Simulation summary

r2SCAN+rVV10 with HSE06 band edges predicts that a film of CaF2(110) on BiFeO3(11-20) has a valence offset (film less substrate) of -3.11 eV and a conduction offset (film less substrate) of 3.00 eV. r2SCAN+rVV10 with HSE06 band edges gives a film of MgF2(101) on GaF3(11-20) a valence offset (film less substrate) of 0.813 eV and a conduction offset (film less substrate) of 2.68 eV.